Simulation summary

[r2SCAN+rVV10] cubic TiW(100) [bcc (100)] on top of hexagonal AlN(10-10): smallest cross-interface atomic separation = 2.19 Å, interfacial dipole = 0.554 eV
[r2SCAN+rVV10] tetragonal TiAl3(001) on top of cubic NaCl(100), fit 2: smallest cross-interface atomic separation = 3.00 Å, interfacial dipole = 1.10 eV
[r2SCAN+rVV10] cubic Ag(111) on top of cubic BAs(111)A, fit 3: smallest cross-interface atomic separation = 2.25 Å, interfacial dipole = 0.315 eV
[r2SCAN+rVV10] cubic Ag(111) on top of monoclinic B4C(010): smallest cross-interface atomic separation = 2.18 Å